| formula | symmetry | functional | remark | heat of formation [eV per atom] |
|---|---|---|---|---|
| InAlTeS2 | Cm | rVV10 | - | -0.7 |
| tetragonal LaAu<sub>2</sub>In<sub>2</sub> | I4/mmm | PBEsol | - | -0.6 |
| YPtAg2 | I4/mmm | r2SCAN | - | -0.6 |
| monoclinic Ba<sub>8</sub>N<sub>4</sub>BrClI<sub>2</sub> | P2/m | PBEsol | doubtful: it relaxed to a cell whose proportions differ from the given one's by over 8% | -1.3 |